Simulation summary

1. PdSi on top of 6H-SiC(0001): DFT (r2SCAN) interface energy 1.53 J/m²
2. Ta₂Si on top of Si(100), with interfacial Y: DFT (r2SCAN) interface energy 1.03 J/m²
3. Y3Si5 on AlP(001): DFT (r2SCAN) interface energy 0.29 J/m²
4. MoSi₂ on top of ZnO(101̄0): DFT (r2SCAN) interface energy 1.79 J/m²
5. HfSi2 on 3C-SiC(110): DFT (r2SCAN) interface energy 2.18 J/m²
6. Mg on GaAs(110): DFT (r2SCAN) interface energy -0.18 J/m²
7. MoRh₃ on top of InAs(100): DFT (r2SCAN) interface energy 0.80 J/m²
8. Cd on Si(110): DFT (r2SCAN) interface energy 0.81 J/m²